monoclinic ordered BCl1.5I1.5 [Pm], P = 3 GPa
functional: HSE06+D3
calculated minimum vertical band gap: 3.765 eV

monoclinic Ag5 Sn1 [C2], -2% equibiaxial strain in (100)
functional: r2SCAN
remark: doubtful
E_strain: 4.974 meV per atom

NaLiZrF6 [P312]
functional: PET-MAD-S 1.6 (machine-learned potential)
elastic stiffness constant C44: 21.27 GPa
ν_H: 0.271
longitudinal wave velocity of the polycrystalline aggregate: 4.312 km/s
polycrystalline transverse sound velocity: 2.417 km/s
Debye temperature from elastic constants: 338.7 K

B5P3Sb2 [R3m], +3% biaxial strain in the (0001) plane, other dimensions held
functional: PBEsol
remark: without LO-TO splitting
highest-frequency Γ mode without LO–TO splitting: 764 cm-1

orthorhombic Cr5 Pt1 [Cmmm]
functional: PET-OMat-S (machine-learned potential)
frequency of the lowest Γ-point optical mode (negative values denote imaginary frequencies): 59.09 cm-1

BaPdIn2 [Cmcm]
functional: PET-MAD-S 1.6 (machine-learned potential)
remark: without LO-TO splitting
highest-frequency Γ mode without LO–TO splitting: 152 cm-1

Cs4AuBr3 [Cmmm]
functional: r2SCAN
volume: 48.8 Å³/atom

orthorhombic Mn1 Mo2 Pt4 V1 [Cmmm]
functional: PBEsol
K_0: 271 GPa

orthorhombic As1 Ba1 Mn1 Ni1 Sb1 [C222_1]
functional: SevenNet-l3i5 (machine-learned potential)
polycrystalline shear modulus in the Voigt-Reuss-Hill approximation: 17.22 GPa
Hill Young's modulus E_H: 46.08 GPa
maximum zone-centre vibrational frequency of the computational cell: 219.9 cm-1
ν_H: 0.338
longitudinal wave velocity of the polycrystalline aggregate: 3.289 km/s
polycrystalline transverse sound velocity: 1.628 km/s

tetragonal Ru1 W4 [I4/mmm], lattice fixed to that of W4Ag
functional: HSE06
N(E) within ~0.2 eV of E_F: 0.771 states/eV per atom

rhombohedral Ca1 O3 Zr1 [R-3c]
functional: HSE06
crystal density: 4.535 g cm⁻³
a: 5.699 Å
cell length c: 14.01 Å
average distance from the Ca site to its 12 nearest neighbors: 2.878 Å
lab value: Ca1 O3 Zr1 (perovskite type, Pnma): density 4.621 g/cm³ (X-ray cell volume)

SnSiC [P-3m1]
functional: PBEsol
crystal density: 4.977 g cm⁻³
⟨d_NN⟩: 2.023 Å
a: 3.632 Å
cell length c: 9.276 Å
average distance from the Sn site to its 3 nearest neighbors: 2.255 Å

VNi5 [P-1]
functional: r2SCAN
N(E) within ~0.4 eV of E_F: 1.068 states/eV per atom

keutschite (AgCu2AsS4)
functional: PBEsol
K_0: 79 GPa

Ti3Zr [Cmmm], on the lattice of Sc3Zr
functional: HSEsol
calculated electronic band gap: 0.00 eV
lab value: unstrained Ti0.75Zr0.25 (alloy, α (hcp), P63/mmc): band gap 0 eV (a metal, no gap)

tetragonal F1 H3 K4 [I4/mmm], P = 1.5 GPa
functional: r2SCAN+D3(BJ)
low-frequency dielectric constant: 5.8

GeSi3C3Sn [Pmm2]
functional: LDA
N(E) within ~0.2 eV of E_F: 0.180 states/eV per atom

trigonal Ba1 O6 Pt1 Te1 [P312]
functional: r2SCAN+D3(BJ)
frequency of the lowest Γ-point optical mode (negative values denote imaginary frequencies): 92.89 cm-1
relative permittivity ε_r (electronic contribution, averaged over directions): 4.032
polarization-averaged long-wavelength refractive index: 2.008
birefringence Δn (n_e − n_o): -0.334

cubic Al4 As3 Bi1 [P-43m]
functional: LAK
volume: 25.9 Å³/atom

TiTaZn4 [P4/mmm]
functional: rev-vdW-DF2
volume: 15.0 Å³/atom

orthorhombic Ge4 Mo3 Si2 [C222]
functional: PET-MAD-S 1.6 (machine-learned potential)
remark: without LO-TO splitting
highest-frequency Γ mode without LO–TO splitting: 373 cm-1

orthorhombic Cu2 Se1 Sn1 Te2 [Cmc2_1]
functional: PET-OMat-S (machine-learned potential)
polycrystalline shear modulus in the Voigt-Reuss-Hill approximation: 16.77 GPa
Hill Young's modulus E_H: 45.08 GPa
ν_H: 0.344
longitudinal wave velocity of the polycrystalline aggregate: 3.483 km/s
polycrystalline transverse sound velocity: 1.698 km/s
Debye temperature from elastic constants: 187.9 K

PtCuAl2 [Fm-3m]
functional: GAM
frequency of the lowest Γ-point optical mode (negative values denote imaginary frequencies): 131.0 cm-1

Sc6Bi3SbTe2 [C2]
functional: HSE06
calculated electronic band gap: 0.00 eV